0.25 ML O(fcc)/Ir(111)-(2×2), C atom (bonded to H, 2 C and Ru, and to Ir of the surface) of intact adsorbed Ru(EtCp)2, surface coverage 0.98 nm⁻² by PBEsol ΔSCF on r²SCAN+rVV10 geometries (remark: not checked against measurements; partly dissociated, with a bond stretched by over 18%) → C 1s core-level shift (CLS), vacuum-aligned by adding the adsorbate-free surface's work function, referenced to C bonded to H, 2 C and Ru in an isolated Ru(EtCp)2 molecule (heavy-neighbour distances 1.43, 1.43 and 2.18 Å) 0.77 eV
clean (110) face of TiO2 in the rutile structure, C atom (in C2H6N; bonded to 3 H and N; one of 2 alike) of the adsorbed product of the step SiMe3(NMe2) → SiMe3* + NMe2*, surface coverage 0.87 nm⁻² by r²SCAN ΔSCF on r²SCAN+rVV10 geometries (remark: not checked against measurements; the product may have lower forms) → ΔBE(C 1s) vs. C bonded to 3 H and 1 N in Me3SiNMe2(g) -0.09 eV, C 1s core-level shift in the initial-state approximation, referenced to C bonded to 3 H and N in gaseous Me3SiNMe2 1.44 eV, final-state (relaxation) part of the C 1s binding-energy shift vs C bound to 3 H and one N in gaseous (dimethylamino)trimethylsilane -1.53 eV
(0001)-oriented α-Al2O3 with its surface hydroxylated to 15.3 bridging OH per nm², C atom (in C4H10Al; bonded to 3 H and C; one of 2 alike) of the adsorbed product of the step O-H* + AlEt3 → O-AlEt2* + C2H6, surface coverage 0.73 nm⁻² by HSE06 ΔSCF on r²SCAN+rVV10 geometries (remark: not checked against measurements; the product may have lower forms) → carbon 1s core-electron binding energy shift (ΔCEBE) relative to the C site bonded to 3 H and one C in gaseous Al(C2H5)3 -1.57 eV
OH-terminated α-cristobalite SiO2(101) bearing 4.9 single Si–OH groups per square nanometer, C atom (in C5MoO5; bonded to O and Mo; C-O 1.15 Å, C-Mo 2.04 Å; one of 4 alike) of the adsorbed product of the step Mo(CO)6 → Mo(CO)5* + CO, surface coverage 0.61 nm⁻² by r²SCAN ΔSCF on r²SCAN+rVV10 geometries (remark: not checked against measurements; the product may have lower forms) → core-level C 1s binding-energy shift (relative to C bonded to O and Mo in gaseous hexacarbonylmolybdenum) -1.11 eV, initial-state part of the C 1s shift (relative to C bonded to O and Mo in gaseous hexacarbonylmolybdenum) -0.41 eV, final-state (screening) part of the C 1s shift (relative to C bonded to O and Mo in gaseous hexacarbonylmolybdenum) -0.70 eV